Computed values

Formula; Symmetry; System; Theory; Remark; Result
SiO2 on 4H-SiC(0001) and (000-1); -; "Si atom (bonded to 4 O at 1.56 to 1.81 Å; 3.0 Å from the defect's centre; 4.8 Å into the amorphous SiO2 from the interface at the C face (000-1) of 4H-SiC) at an O vacancy (charge +2; 2.5 Å into the amorphous SiO2 from the interface at the C face (000-1) of 4H-SiC) in a stack"; PBEsol ΔSCF on HSE06 geometries; "atoms' shifts narrowly missed their lab check; one small model of the interface; atoms move off their sites; a final state kept from drawing electrons into an empty level; the frozen core made Si's shifts 12% too large in test molecules; includes this model's interface dipole; not converged with the cell's size"; "Si 2p core-level shift relative to the mean binding energy inside defect-free 4H-SiC 4.38 eV; ΔE_init(Si 2p) relative to the mean binding energy inside defect-free 4H-SiC 2.91 eV"
Pd2Si (palladium silicide); P-62m, no. 189; Sb interstitial migration; RPBE on r2SCAN geometries; "not checked against measurements; a lower, disordered structure isn't counted"; "migration energy along [001] 2.82 eV; upper bound on the migration barrier for three-dimensional diffusion 3.37 eV; formation energy of the highest transition state for Sb migration, referenced to bulk Sb 3.84 eV"
reconstructed OH-terminated amorphous InGaZnO4; -; recoil ejection of Ga from the surface, 16.41 eV Ga recoil perpendicular to and away from the surface, site 1.74 Å below the outermost atom, 4 Ga–O surface bonds, cell area 1.16 nm², 0 K, one run; r2SCAN molecular dynamics; a learned potential made the glass; "potential energy gained by the system at time 8.04 fs 0.90 eV; potential energy gained by the system at time 16.53 fs 2.72 eV; potential energy gained by the system at time 24.02 fs 4.51 eV; potential energy gained by the system at time 34.52 fs 6.43 eV; potential energy gained by the system at time 45.02 fs 7.82 eV; potential energy gained by the system at time 57.02 fs 8.76 eV"
wurtzite ZnO; P63mc, no. 186; Ag-N pair (AgZn–NO), charge +1, spin 1/2, about Cs symmetry, nucleus: Ag with 1 N at 2.12 Å, 2 O at 2.32 to 2.33 Å and 1 Zn at 2.71 Å, part of the defect, 2.12 Å from the atom with the most spin; r2SCAN on HSE06 geometries; "transition-metal guests' couplings missed their lab check; this charge is never the stable one; the ground state is unsure; the orbital term is left out, and may be large"; silver-107 anisotropic hyperfine interaction parameter b (with A∥ = a + 2b) 8.09 MHz
TS for inward diffusion of F at Si-terminated IrSi(011); -; cell axes b < a < c, 1.3 F per nm², between the most stable adsorption site and the most stable site within the top 2.15 Å; rev-vdW-DF2; the saddle leads to a state with a displaced host atom; "largest atomic displacement in the host lattice 2.92 Å; host-lattice strain energy 3.19 eV"
In3AlAs4; P-43m; interstitial Pd, an ordered alloy; HSE; "a lower state may be missing; spin-orbit coupling matters here, and is left out; less sure for a partly filled d or f shell; this method missed its lab check"; "(0/+) donor level above the valence band 0.16 eV; (0/+) donor level below the conduction band 0.88 eV"
HfZrO4 (hafnium zirconium oxide); P21, no. 4; substitutional Ce impurity at the Hf site (CeHf), ordered alloy; HSE; not checked against measurements; "zero-phonon energy for hole capture at a centre of charge -1 3.47 eV; reorganization energy for hole capture by the q = -1 defect 0.99 eV; mean energy of the phonons coupled to hole capture by a centre of charge -1 75 meV; lower-bound Huang-Rhys factor for capture of a hole by the defect with charge -1 13.3; classical hole capture barrier (q = -1) 1.55 eV; E_em (radiative h⁺ capture, initial charge -1) 2.48 eV"
gaseous Se(SiMe3); -; name: (trimethylsilyl)selenium; G0W0@ωB97X-D3(BJ)//ωB97X-D3(BJ); not checked against measurements; "BE of occupied level 1 (levels counted from the highest, degeneracies grouped) 8.7 eV; BE of occupied level 2 (levels counted from the highest, degeneracies grouped) 9.1 eV; BE of occupied level 3 (levels counted from the highest, degeneracies grouped) 10.1 eV; BE of occupied level 4 (levels counted from the highest, degeneracies grouped) 10.4 eV; BE of occupied level 5 (levels counted from the highest, degeneracies grouped) 10.7 eV; BE of occupied level 6 (levels counted from the highest, degeneracies grouped) 11.4 eV"
N2H4* → NH2NH* + H* on Rh(111) already carrying 11.9 × 10¹⁴ F adatoms/cm²; -; 1.01 nm² surface supercell; optB88-vdW//rev-vdW-DF2; not checked against measurements; reaction energy with each species adsorbed separately 1.24 eV
amorphous Ga-Zn mixed oxide with a molar Ga-to-Zn ratio of 2:1; -; "Ga atom (bonded to 4 O; 2.91 Å from the defect) at interstitial H (charge -1; as H on metal; nearest metals Zn at 1.6 Å, Ga at 1.8 Å, Ga at 2.9 Å, Zn at 3.1 Å and Zn at 3.2 Å)"; HSE06 on r2SCAN geometries; "such values missed their lab check; a learned potential made the glass; usually not the lowest form at this charge"; ⁷¹Ga C_Q -21.8 MHz
HfSiO4; I41/amd; Al on Si's site next to P on Si's site, charge -1, spin 1/2, about C1 symmetry, nucleus: O with 1 P at 1.60 Å and 2 Hf at 2.20 to 2.33 Å, 1.6 Å from the atom with the most spin; HSE; this charge is never the stable one; l = 1 component of the spin population in the atom's PAW sphere 0.017 electrons
(CH3)3CNH2* → CH3C(CH2)(CH3)NH2* + H* on Ir(111) at a MeCp precoverage of 1.9 nm⁻²; -; 1.61 nm² surface supercell; rev-vdW-DF2; "this method missed its lab check on clean surfaces' barriers; any barrier to entering the layer is left out"; transition-state energy referenced to the vapour-phase reactant -0.41 eV
Si-O cleavage by aqueous HO2⁻ (O-O bond preserved) in a Si(OH)F2-OSi(OH)3 cluster representing SiO2; -; 3 added explicit waters, c(etchant) = 1 mol/L, along the associative path; ωB97M-V/SMD//B3LYP-D4; this method missed its lab check; "free energy of activation ΔG_act (25 °C, max. rise from reactants or any prior minimum, even off-path) 78.7 kJ mol⁻¹; log10(k_Eyring/s⁻¹) per bond at 25 °C with 1 mol/L etchant -1.0; log10 of the bimolecular Eyring rate constant per bond (L mol⁻¹ s⁻¹, 25 °C, dilute limit) 10.0"
MeOH adsorbed on α-cristobalite SiO2(101) with 4.9 NH2 per nm²; -; not dissociated, surface concentration 0.61E14 cm-2; ωB97M-V//r2SCAN+rVV10; "not checked against measurements; the surface is metastable, as it has a lower form"; ΔE_ads (negative means binding) -0.57 eV
dangling bond on an As atom bonded to two Ga and one As, near the interface of Al2O3 deposited on the As-terminated GaAs(001) surface; -; 1.6 Å into the GaAs from interface 2, the lower As-terminated (001) face of GaAs against Al2O3, total charge +1, reaction: As-H + H in a bond of the channel → bare As + H2; r²SCAN; "one path at one site in one model; a route with other bond changes is lower; the bonds that change differ from those named; an end point may not be fully relaxed; the path dips below its end; not checked against measurements"; reverse barrier 0.65 eV
beta-Ga2O3; -; substitutional K impurity at the Ga site (KGa), charge +1, spin 3/2, on the Ga site with 4 O at a mean 1.84 Å, about C1 symmetry, nucleus: O with 2 Ga at 1.86 to 1.88 Å and 1 K at 2.31 Å, 3.84 Å from the atom with the most spin; DD-PBE0 on HSE06 geometries; a lower, rearranged state exists; "¹⁷O hyperfine coupling (A_xx + A_yy + A_zz)/3 -19.9 MHz; ¹⁷O anisotropic HFCC A_aniso (A∥ = A_iso + 2A_aniso) -36.7 MHz; integrated spin magnetization in the atom's Voronoi volume 0.695 electrons"
regular hafnium–oxygen bond near the interface of HfSiO4 on silicon(001); -; 1.4 Å into the amorphous HfSiO4 from interface 1, the upper (001) face of Si against HfSiO4, total charge 0, reaction: Hf-O + H2O → Hf-OH + H-O; r²SCAN; "one path at one site in one model; the bonds that change differ from those named; only H's modes are counted; not checked against measurements"; "forward-barrier shift from zero-point motion with hydrogen -0.027 eV; ZPE(TS) − ZPE(initial state), D isotope -0.019 eV; ZPE correction to the reverse activation energy (H) -0.023 eV; ΔZPE of the reverse barrier with deuterium -0.016 eV; zero-point energy contribution to ΔE of reaction, with hydrogen -0.004 eV; ΔZPE of reaction for D -0.003 eV"
NbOI2-structured NbOI2 in the monolayer limit; -; +4% uniaxial strain, halogen-bridged axis, chain axis fixed, relaxed from polar start; r2SCAN+rVV10; this method missed its lab check; metal off-centring along the M–O chain axis 0.104 Å
InAl3As4 (indium aluminum arsenide); P-43m, no. 215; substitutional Ba impurity at the In site (BaIn), ordered alloy; r²SCAN; -; "shortest Ba–As bond length, q = +1 2.88 Å; off-centre displacement of the Ba atom at charge +1 0.92 Å; shortest Ba–As bond length, q = 0 2.92 Å; off-centre displacement of the Ba atom at charge 0 0.69 Å; shortest Ba–As bond length, q = -1 2.97 Å; off-centre displacement of the Ba atom at charge -1 0.50 Å"
Os; P63/mmc, no. 194; freestanding (0001) thin film (t = 1.08 nm), 5-atomic-layer slab, ordered O adsorption on the top side at a coverage of 7.7 × 10¹⁴ atoms/cm²; r²SCAN; not checked against measurements; surface binding energy per adsorbed O atom with respect to ½ O2 (negative if favourable, not ZPE-corrected) -2.71 eV
gas-phase dissociative ionization e⁻ + SiCl3(hmds) → SiCl2(hmds) + Cl⁺ + 2 e⁻; -; hmds: bis(trimethylsilyl)amido; B2GP-PLYP-D3(BJ)//ωB97X-D3(BJ); not checked against measurements; thermodynamic threshold energy at 0 K 17.49 eV
cubic BAs; F-43m, no. 216; W interstitial (W_{i}), neutral charge state; GGA-PBEsol; "from a small supercell, whose images affect the defect strongly; the force constants are rough"; isotropic on-site force constant of W 29.4 eV/Å²
Pt; Fm-3m, no. 225; freestanding (111) thin film (t = 0.68 nm), 3-atomic-layer slab, ordered F adsorption on the top side at a coverage of 7.5 × 10¹⁴ atoms/cm²; GGA-PBEsol; -; "adsorbate height h_F measured from the film's topmost atom 1.64 Å; shortest F–Pt adsorbate–substrate distance 2.15 Å"
zinc-blende CdTe; F-43m; Gd on Cd's site, in the growth that favours it most, with chemical potentials relative to the elements of -2.64 eV for Gd and 0 eV for Cd; r2SCAN+rVV10 with HSE06 band edges; "the guest's 4f shell is frozen; not checked against measurements"; "formation energy (charge +1, Fermi level at VBM) 0.02 eV; ΔH_f (E_F = E_VBM + E_g/2) 0.81 eV"
H2O2* → 2 OH* on PF3-precovered Mo(110) (3.6 PF3/nm²); -; 1.12 nm² surface supercell; harmonic transition-state theory on rev-vdW-DF2; "this method missed its lab check on clean surfaces' barriers; a lower path, on which other bonds change too, may exist; no saddle, as the path falls straight to the products; may be too fast, as any rise to the separated fragments isn't counted; a reactant or product has no intact minimum"; log10 of the backward rate constant in site⁻¹ s⁻¹ at 300 °C and unit coverages -34.7
B3-type AlN with cation-site occupancies of 25% Mg and 12.5% V; -; unstressed, disorder represented by a single Al30Mg12V6N48 quasirandom cell; HSE06 on r2SCAN+rVV10 geometries; not checked against measurements; "valence band edge relative to the wurtzite VBM, with levels aligned at the anions -0.01 eV; CBM relative to wurtzite CBM (aligned at the anions) 0.11 eV"
a single S adatom on Pd(100); -; -; transition-state theory on r2SCAN+rVV10 with PBEsol's prefactor; "this method missed its lab check on barriers; the slab's magnetism may be an artefact"; "hop frequency per pathway in the easiest direction at 25 °C 2.3e-09 s⁻¹; hop frequency per pathway in the easiest direction at 100 °C 4.6e-05 s⁻¹; hop frequency per pathway in the easiest direction at 250 °C 3.7 s⁻¹; hop frequency per pathway in the easiest direction at 400 °C 1900 s⁻¹"
amorphous Ga-Zn mixed oxide with a molar Ga-to-Zn ratio of 1:2; -; O atom (bonded to 1 Ga and 3 Zn at 1.84 to 2.08 Å), defect-free, melt-quenched sample 3; HSE06 on r2SCAN geometries; "such values missed their lab check; a learned potential made the glass"; ¹⁷O quadrupolar coupling constant C_Q -3.49 MHz
amorphous In-Ga-Zn oxide (In:Ga:Zn = 2:1:3); -; In atom (bonded to 6 O at 2.06 to 2.31 Å), defect-free, quenched sample 6; HSE06 on r2SCAN geometries; "such values missed their lab check, which had only other elements; a learned potential made the glass"; C_Q(¹¹⁵In) -174 MHz
gaseous AlClBr; -; name: bromochloroaluminium; binary-encounter-Bethe (BEB) theory on G0W0 levels//ωB97X-D3(BJ); not checked against measurements; "Maxwellian electron-impact ionization rate coefficient at T_e = 2 eV 3.9e-16 m³/s; Maxwellian electron-impact ionization rate coefficient at T_e = 3 eV 3.1e-15 m³/s; Maxwellian electron-impact ionization rate coefficient at T_e = 5 eV 1.9e-14 m³/s; Maxwellian electron-impact ionization rate coefficient at T_e = 10 eV 8.9e-14 m³/s"
O-deficient site (V_O) with 2 H added, close to the a-Hf0.5Zr0.5O2/a-SiO2 interface; -; at a depth of 1.2 Å in amorphous Hf0.5Zr0.5O2 from interface 1; HISS; "one site in one model; a nearby site is lower; a lower state of another sort isn't counted; a lower structure may be missing; not checked against measurements"; binding energy against dissociation into 2 free H atoms (positive = bound), with charge +2 conserved 5.03 eV
reaction TiCpCl3* → TiCl3* + (Cp)* on Si-terminated C54-TiSi2(111) precovered with 3.3 (Cp) per nm²; -; 1.82 nm² surface supercell; r2SCAN+rVV10//rev-vdW-DF2; "the same calculation in rev-vdW-DF2 missed its lab check on clean surfaces' barriers; only an estimate, as no saddle converged; the clean surface's cell may differ in width"; ΔE_TS relative to the clean surface (gas-phase reference for both) 1.59 eV